rhombohedral KLaO2(0001)/wurtzite-stannite Cu2MgSiS4(010) was studied in r2SCAN+rVV10 with HSE06 band edges, where its VBO (film − the substrate) equals 2.19 eV and its CBO (film − the substrate) equals 4.22 eV. Within r2SCAN+rVV10 with HSE06 band edges, tetragonal Bi2OS2(001)/cubic SrO(100) is found to have a VBO (film − the substrate) of -0.0781 eV and a CBO (film − the substrate) of -3.91 eV. Within r2SCAN+rVV10 with HSE06 band edges, cubic GaAs(111)A/rhombohedral Al2O3(0001), fit 2 is found to have a VBO (film − the substrate) of 4.27 eV and a CBO (film − the substrate) of -2.62 eV. In experiments on the interface of GaAs with Al2O3, the valence band offset is 3.67 eV (GaAs's edge is the higher, film, HR-XPS core-level) and the conduction band offset is 2.09 eV (Al2O3's edge is the higher, (100) face, ALD film on S-passivated n-GaAs, XPS and energy loss). tetragonal PdSe(001)/cubic GaAs(110) was studied in r2SCAN+rVV10 with HSE06 band edges, where its VBO (film − the substrate) equals -0.281 eV and its CBO (film − the substrate) equals -0.679 eV. R-3m Bi2Te3(0001) on P-3m1 La2O3(0001) was studied in r2SCAN+rVV10 with HSE06 band edges, where its VBO (film − the substrate) equals 0.962 eV and its CBO (film − the substrate) equals -4.05 eV. orthorhombic SnS(100)/tetragonal SnO2(110) was studied in r2SCAN+rVV10 with HSE06 band edges, where its VBO (film − the substrate) equals 2.62 eV and its CBO (film − the substrate) equals 1.00 eV. cubic CaS(100)/cubic AlP(110) was studied in r2SCAN+rVV10 with HSE06 band edges, where its VBO (film − the substrate) equals -0.414 eV and its CBO (film − the substrate) equals 0.716 eV. 4H SiC(11-20)/wurtzite-derived Zn2PN3(100) was studied in r2SCAN+rVV10 with HSE06 band edges, where its VBO (film − the substrate) equals 1.51 eV and its CBO (film − the substrate) equals 0.437 eV.